According to r2SCAN meta-GGA, EuHBr in P4/nmm, No. 129 has a maximum phonon wavenumber of 1013 1/cm, a highest LO phonon frequency at Γ of 1013 1/cm, a phonon band center of 349 1/cm, a Debye temperature θD from the average phonon frequency of 670 K, a largest frequency gap in the phonon band structure of 644 1/cm and an E_ZPE of 64.9 meV atom⁻¹.

At the r2SCAN meta-GGA level, fluorite-type PtAl2 shows a maximum phonon wavenumber of 330 1/cm, a phonon band center of 210 1/cm, a Debye temperature θD from the average phonon frequency of 404 K, a largest frequency gap in the phonon band structure of 68 1/cm, an E_ZPE of 39.1 meV atom⁻¹ and a cV(298 K) of 0.273 J/(g K).

At the r2SCAN meta-GGA level, half-Heusler DyPtSb shows a maximum phonon wavenumber of 175 1/cm, a highest LO phonon frequency at Γ of 154 1/cm, a phonon band center of 117 1/cm, a Debye temperature θD from the average phonon frequency of 224 K, a largest frequency gap in the phonon band structure of 0 1/cm and an E_ZPE of 21.7 meV atom⁻¹.

At the r2SCAN+rVV10 level, Be2(AsO4)(OH)·2H2O in P21/c, No. 14 shows a maximum phonon wavenumber of 3763 1/cm, a highest LO phonon frequency at Γ of 3763 1/cm, a phonon band center of 894 1/cm, a Debye temperature θD from the average phonon frequency of 1716 K, a largest frequency gap in the phonon band structure of 1413 1/cm and an E_ZPE of 166.3 meV atom⁻¹.

At the r2SCAN+rVV10 level, Ba4GeI4 in C2/m, No. 12 shows a maximum phonon wavenumber of 163 1/cm, a highest LO phonon frequency at Γ of 163 1/cm, a phonon band center of 75 1/cm, a Debye temperature θD from the average phonon frequency of 144 K, a largest frequency gap in the phonon band structure of 0 1/cm and an E_ZPE of 13.9 meV atom⁻¹.

According to r2SCAN meta-GGA, Li7TaO6 in R3 has a maximum phonon wavenumber of 811 1/cm, a highest LO phonon frequency at Γ of 798 1/cm, a phonon band center of 415 1/cm, a Debye temperature θD from the average phonon frequency of 797 K, a largest frequency gap in the phonon band structure of 28 1/cm and an E_ZPE of 77.3 meV atom⁻¹.

At the r2SCAN+rVV10 level, AgAlSe2 in P42/m, No. 84 shows a maximum phonon wavenumber of 438 1/cm, a phonon band center of 168 1/cm, a Debye temperature θD from the average phonon frequency of 322 K, a largest frequency gap in the phonon band structure of 54 1/cm, an E_ZPE of 31.2 meV atom⁻¹ and a cV(298 K) of 0.315 J/(g K).

At the r2SCAN meta-GGA level, ZrNi4Sn in F-43m, No. 216 shows a maximum phonon wavenumber of 347 1/cm, a phonon band center of 168 1/cm, a Debye temperature θD from the average phonon frequency of 323 K, a largest frequency gap in the phonon band structure of 12 1/cm, an E_ZPE of 31.3 meV atom⁻¹ and a cV(298 K) of 0.316 J/(g K).

According to r2SCAN+U, BaFe2(PO4)2 in P1, No. 1 has a maximum phonon wavenumber of 1170 1/cm, a highest LO phonon frequency at Γ of 1169 1/cm, a phonon band center of 441 1/cm, a Debye temperature θD from the average phonon frequency of 846 K, a largest frequency gap in the phonon band structure of 297 1/cm and an E_ZPE of 82.0 meV atom⁻¹.

According to r2SCAN meta-GGA, Y3NiAlS7 in P63, No. 173 has a maximum phonon wavenumber of 499 1/cm, a highest LO phonon frequency at Γ of 498 1/cm, a phonon band center of 217 1/cm, a Debye temperature θD from the average phonon frequency of 417 K, a largest frequency gap in the phonon band structure of 71 1/cm and an E_ZPE of 40.4 meV atom⁻¹.

According to r2SCAN+U, FeSb2O6 in P42/mnm, No. 136 (remark: may be too low, without LO-TO splitting) has a maximum phonon wavenumber of 777 1/cm.

According to r2SCAN meta-GGA, MgZn3F8 in Cm has a maximum phonon wavenumber of 656 1/cm, a highest LO phonon frequency at Γ of 656 1/cm, a phonon band center of 265 1/cm, a Debye temperature θD from the average phonon frequency of 508 K, a largest frequency gap in the phonon band structure of 51 1/cm and an E_ZPE of 49.3 meV atom⁻¹.